Simulation summary

| formula | symmetry | system | method | remark | result |
|---|---|---|---|---|---|
| Cu2In5GaP4S4 | No. 121 | - | HSE06 | doubtful: it includes the strain energy of another functional's geometry | mixing energy relative to CuIn3P2S2 and CuGa3P2S2 in the P-4m2 structure 1.793 meV atom⁻¹ |
| IrSiTe | No. 14 | (100) facet, 17.3 Å film | revTPSS | - | conduction band minimum below the vacuum level 4.6 eV |
| Y2Cu2GeSn | No. 156 | (11-20) facet, 4.4 Å film | r²SCAN | - | valence band maximum below the vacuum level 3.5 eV |
| Ta2WMn | - | (100) film, about 9 Å thick ({110} on the underlying cubic axes), with Re for the outermost Mn | PBEsol | - | mean density of states in a window of roughly ±0.2 eV centred on E_F 0.778 states/eV per atom |
| Ba2LaRuO6 | No. 2 | Lu-on-Ba substitution, 12.5% Lu | WC | not the ground state | calculated HOMO-LUMO gap 0.000 eV |
| Sc4ZrPd5 | No. 123 | Mg-on-Sc substitution (site 2 of 2), 25% Mg | WC+SOC | - | mean density of states in a window of roughly ±0.4 eV centred on E_F 0.704 states/eV per atom |
| CsO3 | P21/c | (010) surface, 9.0 Å film | SOGGA | doubtful: the cell's symmetry or starting geometry may have kept it from a lower structure | workfunction 3.7 eV |
| MnHgC4N4S4 | No. 1 | neutral C antisite on the N site, 28-atom cell | MGGAC | - | total spin moment per cell 8.999 Bohr magnetons; largest on-site spin moment 4.444 Bohr magnetons |
| Ru6Pt | No. 166 | (0001) facet, 15.4 Å film | r²SCAN | - | specific surface energy 2.6 J/m² |
| BaHfWN4 | No. 11 | (110) facet, 7.9 Å film | HSE06 | - | calculated minimum direct band gap 2.929 eV |
| CuInHfSe4 | Imma | neutral In vacancy, 28-atom cell, from the pure elements | LDA | doubtful: it includes the strain energy of another functional's geometry | ΔE_f 3.0 eV |
| Cd4Hg3ZnS8 | Pm | neutral Hg vacancy (site 1 of 3), 32-atom cell, from the pure elements | MACE-MPA-0 (machine-learned potential) | - | ΔE_f 1.6 eV |
| Mn2Cr3AlSe8 | No. 166 | neutral Al antisite on the Cr site, 28-atom cell | PBEsol+DMFT | - | largest local d moment surviving at long times in the paramagnet 4.758 Bohr magnetons; max. d-shell μ_inst 4.785 Bohr magnetons |
| Hf4C3N | No. 123 | (110) facet, 4.6 Å film | HSE06 | doubtful | workfunction 2.6 eV |
| TiNbAlN | P-6m2 | neutral N vacancy, 32-atom cell | HSE06 | - | mean density of states in a window of roughly ±0.4 eV centred on E_F 0.344 states/eV per atom |
| Ti3VCo4 | No. 123 | (110) facet, 8.3 Å film | r²SCAN | doubtful | workfunction 4.2 eV |
| TiNi4Cu3 | No. 139 | - | HSE06 | doubtful: it includes the strain energy of another functional's geometry | E_f -0.1 eV atom⁻¹ |
| RuNi3Al4 | No. 123 | (110) facet, 4.2 Å film | N12 | - | workfunction 4.5 eV |
| alpha-Sn | No. 227 | substitutional Y impurity, 1 in 32 | PBEsol | doubtful | mean density of states in a window of roughly ±0.4 eV centred on E_F 0.226 states/eV per atom |
| Cs2PdH2 | No. 139 | - | B3LYP | - | calculated largest energy gap near the Fermi level 2.440 eV; calculated HOMO-LUMO gap 2.440 eV |
| Al2GaPAs2 | Imm2 | (010) surface, 17.8 Å film | r²SCAN | - | avg. NN distance r_NN 2.392 Å; slab thickness between the outermost nuclei 16.32 Å; minimum interatomic distance 2.337 Å |
| LaCN2F | No. 63 | (100) facet, 3.8 Å film | PBEsol | - | valence band maximum below the vacuum level 6.3 eV |
| Mn3FeB4 | No. 7 | - | PBEsol | - | E_f -0.5 eV atom⁻¹ |
| V2CrMn | No. 225 | (110) facet, 4.0 Å film | HSE06 | - | mean density of states in a window of roughly ±0.2 eV centred on E_F 0.891 states/eV per atom |
| TaW4S8Se2 | Cm | sheet, 2 layers | HSE06+D3(BJ) | - | calculated electronic band gap 0.0 eV |
| Mg4Zr5 | No. 139 | (100) facet, 18.8 Å film | HSE12s | - | mean density of states in a window of roughly ±0.2 eV centred on E_F 0.905 states/eV per atom |
| Hf4Ti4C5 | No. 160 | P-on-C substitution (site 3 of 3), 1 in 10 | PBEsol | - | mean density of states in a window of roughly ±0.4 eV centred on E_F 0.453 states/eV per atom |
| Bi2YInO6 | Pc | - | r²SCAN-L | - | optical absorption threshold at 10 per micron 3.499 eV; 589 nm reflectivity 18.50 %; refractive index n (λ = 589 nm) 2.510; optical extinction coefficient at a wavelength of 589 nm 0.000; refractive index n (λ = 193 nm) 2.052; optical extinction coefficient at a wavelength of 193 nm 1.538 |
| CaYIr | - | (110) film, about 7 Å thick, with La for the outermost Ca | PBEsol | - | workfunction 3.2 eV |
| Hf2Zr4FeSn2 | No. 38 | - | PET-OMat-S (machine-learned potential) | - | isotropic shear modulus μ (Hill approximation) 56.52 GPa; VRH-averaged elastic modulus E 144.2 GPa; highest phonon frequency at q = 0 for the cell used in the calculation 206.8 cm-1; mixing energy relative to Zr6FeSn2 and Hf6FeSn2 in the P-62m structure 15.93 meV atom⁻¹; Poisson's ratio (Hill) 0.276; aggregate compressional wave velocity V_P 4.549 km/s |
| Pb3GeTe12 | No. 139 | - | SG4 | - | E_f -0.1 eV atom⁻¹ |
| ZrSSe | No. 62 | (010) facet, 3.8 Å film | TASK | - | valence band maximum below the vacuum level 6.4 eV |